{"formula": "Au2AlTe3", "sg": "Cc", "xc": "r2SCAN+rVV10", "mean atoms-in-molecules (AIM) basin volume for Au [Å³]": 28.3, "mean atoms-in-molecules (AIM) basin volume for Al [Å³]": 9.2, "mean atoms-in-molecules (AIM) basin volume for Te [Å³]": 37.2}
{"formula": "Zr2Ir3Al", "sg": "P63/mmc", "xc": "r²SCAN", "Zr 4d electron count per atom (filled states)": 3.0, "centre of gravity of the occupied Zr 4d states with respect to the Fermi energy [eV]": -2.88, "Ir 5d electron count per atom (filled states)": 8.0, "centre of gravity of the occupied Ir 5d states with respect to the Fermi energy [eV]": -3.39, "Al 3p electron count per atom (filled states)": 2.3, "centre of gravity of the occupied Al 3p states with respect to the Fermi energy [eV]": -4.12}
{"formula": "C18H18N4O8S2Zn", "sg": "P-1", "xc": "r2SCAN+rVV10", "shear modulus [GPa]": 10.8, "modulus of elasticity [GPa]": 28.6, "ν": 0.32, "ρ [g/cm³]": 1.89, "bulk modulus [GPa]": 19.9, "Ranganathan–Ostoja-Starzewski anisotropy index": 6.2}
{"formula": "KH4C2PO6", "sg": "P2_1", "xc": "HSE", "calculated VBM–CBM gap [eV]": 7.08}
{"formula": "UNiSb2", "sg": "P4/nmm", "xc": "r²SCAN", "N(EF) [per eV per atom]": 0.66}
{"formula": "PuPdIn", "sg": "P6_3/mmc", "xc": "r²SCAN", "mean atoms-in-molecules (AIM) basin volume for Pu [Å³]": 21.0, "mean atoms-in-molecules (AIM) basin volume for Pd [Å³]": 21.9, "mean atoms-in-molecules (AIM) basin volume for In [Å³]": 20.4}
{"formula": "La2Ir4CuP3", "sg": "P-4m2", "xc": "r²SCAN", "reflectivity for light of wavelength 450 nm [%]": 46, "reflectivity for light of wavelength 550 nm [%]": 49, "reflectivity for light of wavelength 633 nm [%]": 50, "reflectivity for light of wavelength 650 nm [%]": 50}
{"formula": "Bi8Te3", "sg": "R-3m", "xc": "r2SCAN+rVV10", "mean atoms-in-molecules (AIM) basin volume for Bi [Å³]": 33.7, "mean atoms-in-molecules (AIM) basin volume for Te [Å³]": 38.6}
{"formula": "Ti6FeRu", "sg": "I4/mmm", "xc": "r²SCAN", "mean atoms-in-molecules (AIM) basin volume for Ti [Å³]": 14.0, "mean atoms-in-molecules (AIM) basin volume for Fe [Å³]": 17.5, "mean atoms-in-molecules (AIM) basin volume for Ru [Å³]": 22.3}
{"formula": "TiMo3N4", "sg": "Pm-3m", "xc": "r²SCAN", "unscreened free-carrier plasma energy ħω_p [eV]": 6.11, "lowest plasmon frequency [eV]": 12.61, "−ε′/ε″ (633 nm)": 1.2, "αs (opaque sample) [%]": 25, "T_vis of a 10 nm film [%]": 23, "average interband dielectric loss factor ε″ over the 800–2500 nm band": 55}
{"formula": "Sc10RuPd3", "sg": "P6_3/mmc", "case": "99Ru Mössbauer spectrum", "xc": "r²SCAN", "chemical isomer shift of Ru relative to ruthenium metal [mm/s]": 0.53, "Ru quadrupole interaction eQV_zz [mm/s]": 0.70, "principal component of the electric field gradient at the ruthenium site [×10²¹ V/m²]": 9.05, "EFG asymmetry (Ru)": 0.00}
{"formula": "Y2SbTe", "sg": "R-3m", "xc": "r2SCAN+rVV10", "remark": "metallic, and in good metals electrons carry most of the heat", "electronic part of the thermal conductivity (WF law, r2SCAN, 300 K) [W m-1 K-1]": 33, "Pugh ratio (K/G)": 1.70, "compressional wave velocity [km s⁻¹]": 4.40, "shear sound velocity [km s⁻¹]": 2.53, "Debye velocity [km s⁻¹]": 2.81, "Debye temp. [K]": 271, "glass limit of κ_lat [W m-1 K-1]": 0.55}
{"formula": "Y8AuIn3", "sg": "P6_3mc", "xc": "r²SCAN", "Y 4d electron count per atom (filled states)": 2.0, "centre of gravity of the occupied Y 4d states with respect to the Fermi energy [eV]": -1.71, "Au 5d electron count per atom (filled states)": 9.5, "centre of gravity of the occupied Au 5d states with respect to the Fermi energy [eV]": -5.31, "In 5s electron count per atom (filled states)": 1.2, "centre of gravity of the occupied In 5s states with respect to the Fermi energy [eV]": -5.91}
{"formula": "InBO2", "sg": "P4_1", "xc": "HSE", "calculated VBM–CBM gap [eV]": 2.02}
{"formula": "AuP2", "sg": "Cmmm", "xc": "r²SCAN", "P–P nearest-neighbor distance [Å]": 2.19, "minimum Au–P interatomic distance [Å]": 2.47}
{"formula": "Rb2IrCl6", "sg": "Fm-3m", "xc": "r2SCAN+rVV10", "DOS at EF with SOC [per eV per atom]": 0.26, "E_coh with spin-orbit coupling [eV atom⁻¹]": 3.34}
{"formula": "Ti8MnPd3", "sg": "P4/mmm", "xc": "r²SCAN", "Ti 3d electron count per atom (filled states)": 2.9, "centre of gravity of the occupied Ti 3d states with respect to the Fermi energy [eV]": -1.43, "Mn 3d electron count per atom (filled states)": 5.8, "centre of gravity of the occupied Mn 3d states with respect to the Fermi energy [eV]": -2.19, "Pd 4d electron count per atom (filled states)": 9.2, "centre of gravity of the occupied Pd 4d states with respect to the Fermi energy [eV]": -4.08}
{"formula": "Mg2PtGa3", "sg": "P6_3/mmc", "xc": "r²SCAN", "average interband dielectric loss factor ε″ over the 800–2500 nm band": 30}
{"formula": "NaTbF4", "sg": "I4_1/amd", "xc": "r²SCAN", "conduction-band effective mass parallel to the ab plane [m0]": 0.55, "conduction-band effective mass along c [m0]": 0.56}
{"formula": "TiNbCo", "sg": "Cmcm", "xc": "r²SCAN", "spontaneous magnetization [T]": 0.23, "spin polarization of the density of states at the Fermi level [%]": 16}
{"formula": "CuGa2Cl8", "sg": "P21/c", "xc": "r2SCAN+rVV10 shifted to the HSE06 gap", "refractive index for 589 nm light polarised at an angle of 31° to the a-axis": 1.75, "refractive index nb at 589 nm": 1.78, "n(589 nm) at 34° from c": 1.84}
{"formula": "CuZn4(TeO3)4Cl2", "sg": "P-1", "xc": "r²SCAN", "average volume per atom [Å3/atom]": 16.3}
{"formula": "La3Rh2Ir", "sg": "C2/m", "xc": "r²SCAN", "average net Bader charge per La atom [e]": 1.34, "average net Bader charge per Rh atom [e]": -1.24, "average net Bader charge per Ir atom [e]": -1.55}
{"formula": "NaSiBO4", "sg": "P6_3", "xc": "r²SCAN", "DOS effective mass md* of the conduction band [m0]": 0.53, "Nc at 300 K [per cm³]": 9.6e+18, "energy separation to the next conduction band [eV]": 2.12, "hole effective mass mp* [m0]": 2.7, "hole DOS mass mdh [m0]": 3.2, "valence band effective density of states Nv at 300 K [per cm³]": 1.4e+20}
{"formula": "SrNi2Sn2", "sg": "Fddd", "xc": "r²SCAN", "worst-axis ρ0λ [×10⁻¹⁶ Ω m²]": 20.9}
{"formula": "HfPtAu2", "sg": "Pmmn", "xc": "r²SCAN", "mean atoms-in-molecules (AIM) basin volume for Hf [Å³]": 12.2, "mean atoms-in-molecules (AIM) basin volume for Pt [Å³]": 19.7, "mean atoms-in-molecules (AIM) basin volume for Au [Å³]": 18.8}
{"formula": "NaScSi2O6 pyroxene", "xc": "r²SCAN", "CBM effective mass [m0]": 6.10}
{"formula": "Mg2Rh2Ga", "sg": "P4/mbm", "xc": "r²SCAN", "bulk elastic modulus [GPa]": 117}
{"formula": "Y4Cu3Ga", "sg": "Pmm2", "xc": "r²SCAN", "mean atoms-in-molecules (AIM) basin volume for Y [Å³]": 18.0, "mean atoms-in-molecules (AIM) basin volume for Cu [Å³]": 25.6, "mean atoms-in-molecules (AIM) basin volume for Ga [Å³]": 28.8}
{"formula": "Sr3PdIrO6", "sg": "C2/c", "xc": "r²SCAN", "bulk elastic modulus [GPa]": 111}
{"formula": "Sc4SiSe3", "sg": "I4/mmm", "xc": "r²SCAN", "real relative permittivity (n² − k²) at 633 nm": 4.8, "ε″(633 nm)": 8.3}
{"formula": "Cs2NaRhH6", "sg": "P-3m1", "xc": "r²SCAN", "mean atoms-in-molecules (AIM) basin volume for Cs [Å³]": 42.4, "mean atoms-in-molecules (AIM) basin volume for Na [Å³]": 10.5, "mean atoms-in-molecules (AIM) basin volume for Rh [Å³]": 18.0, "mean atoms-in-molecules (AIM) basin volume for H [Å³]": 12.7}